{"formula": "Rh3Ni2Cu", "sg": "P3m1, #156", "xc": "TM", "net moment [μB per atom]": 0.44}
{"formula": "Sn3Ge3Cl16", "sg": "P1, #1", "case": "under uniaxial strain of +1.5% in the [100] direction", "xc": "rev-vdW-DF2", "calculated smallest direct gap [eV]": 1.565}
{"formula": "Mo2RuNiSi2", "sg": "F-43m, #216", "xc": "PBEsol", "volume [Å³ per atom]": 15.0}
{"formula": "Ga6BAs7", "sg": "R3m", "xc": "MACE-MPA-0 (machine-learned potential)", "energy of formation [eV per atom]": -0.21}
{"formula": "BaHgSi", "sg": "P6_3/mmc, #194", "xc": "MACE-MPA-0 (machine-learned potential)", "volume [Å³ per atom]": 29.9}
{"formula": "HfNb2WC3", "sg": "R3m, #160", "case": "at 1.5 GPa", "xc": "r²SCAN", "lattice constant a [Å]": 3.142, "lattice constant c [Å]": 30.45, "density [g/cm³]": 11.18, "mean distance to the nearest neighbour [Å]": 2.186, "shortest distance from C to its first shell of neighbours [Å]": 2.107, "longest distance from C to its first shell of neighbours [Å]": 2.292}
{"formula": "TaP", "sg": "Cmcm", "case": "-1% biaxial strain in the (001) plane", "xc": "LDA", "density of states within about 0.2 eV of the Fermi level [states/eV per atom]": 0.430, "mean Fermi velocity [10⁵ m/s]": 4.650, "energy relative to the unstrained cell [meV/atom]": 4.611, "mean in-plane stress, positive in tension [GPa]": -5.201}
{"formula": "Ge2Pb7C3", "sg": "Cm, #8", "xc": "N12", "density of states within about 0.4 eV of the Fermi level [states/eV per atom]": 0.374}
{"formula": "AgGaSO", "sg": "Pc, #7", "case": "P1 ordered phase, 50% dissimilar pairs", "xc": "HSE06", "onset of strong absorption (10 per μm) [eV]": 3.257, "reflectance at 589 nm [%]": 18.69, "refractive index at 589 nm": 2.522, "refractive index at 193 nm": 2.426, "extinction coefficient at 193 nm": 1.210}
{"formula": "HfO2", "sg": "Pa-3, #205", "case": "same cell size and shape as PtO2", "xc": "G0W0+BSE", "reflectance at 589 nm [%]": 14.03, "refractive index at 589 nm": 2.198, "expt.": "unstrained HfO2 (phase not stated): refractive index 1.95 (infrared)"}
{"formula": "La2AsBi", "sg": "P4/mmm, #123", "xc": "PBEsol", "density of states within about 0.2 eV of the Fermi level [states/eV per atom]": 0.116, "shear modulus (Hill average) [GPa]": 34.48, "Young's modulus (Hill average) [GPa]": 86.99, "elastic constant C11 [GPa]": 104.4, "elastic constant C12 [GPa]": 60.93, "elastic constant C13 [GPa]": 16.55}
{"formula": "BiPb2NbO6", "sg": "Amm2", "xc": "PBEsol", "lowest optical phonon at the zone centre (negative if imaginary) [cm⁻¹]": 44.64, "mean electronic relative permittivity": 6.162, "long-wavelength refractive index (mean over directions)": 2.482}
{"formula": "CuNiO2", "sg": "I4_122, #98", "case": "(100) biaxial strain, ε_∥ = +3%, ε_⊥ = 0", "xc": "HISS", "density of states within about 0.2 eV of the Fermi level [states/eV per atom]": 0.365, "energy relative to the unstrained cell [meV/atom]": 25.83, "mean in-plane stress, positive in tension [GPa]": 12.82}
{"formula": "WPd4", "sg": "R-3m", "xc": "r²SCAN", "elastic constant C33 [GPa]": 357.6, "elastic constant C44 [GPa]": 59.16, "Poisson's ratio (Hill average)": 0.425, "longitudinal speed of sound in a polycrystal [km/s]": 4.330, "transverse speed of sound in a polycrystal [km/s]": 1.561, "elastic Debye temperature [K]": 213.8}
{"formula": "SnWMoS6", "sg": "P3m1", "xc": "HSE06", "calculated band gap [eV]": 0.00}
{"formula": "TiCo2Al2", "sg": "R3m, #160", "xc": "PET-OMat-S (machine-learned potential)", "volume [Å³ per atom]": 13.4}
{"formula": "Fe4CoPd2Ni", "sg": "P4/mmm, #123", "xc": "PBEsol", "volume [Å³ per atom]": 12.0}
{"formula": "Y2Se3", "sg": "P-3m1, #164", "case": "applied [1-100]–[0001] shear of +0.75%", "xc": "QSGW", "calculated smallest direct gap [eV]": 2.614, "median energy of the optical transitions [eV]": 5.556}
{"formula": "Gd3SbO3", "sg": "C2/m", "xc": "PBEsol", "remark": "not the ground state", "density of states within about 0.4 eV of the Fermi level [states/eV per atom]": 1.838, "spin polarisation near the Fermi level [%]": -96.03, "largest spin moment on one atom [μB]": 6.818}
{"formula": "SrZn2PbTe4", "sg": "P2/m, #10", "xc": "TASK", "remark": "doubtful: the gap is so narrow that the bands may be inverted", "hole mass (harmonic mean over directions) [m_e]": 0.254}
{"formula": "MoW2Al6", "sg": "C222", "xc": "PET-MAD-S 1.6 (machine-learned potential)", "volume [Å³ per atom]": 15.1}
{"formula": "NbTa2Fe3", "sg": "P4/mmm, #123", "xc": "LDA", "net moment [μB per atom]": 0.43}
{"formula": "Ag2FeCuAs2O8", "sg": "P-4, #81", "xc": "LDA", "net moment [μB per atom]": 0.31}
{"formula": "Ru2Pt7", "sg": "P-31m, #162", "xc": "AM05", "volume [Å³ per atom]": 14.5}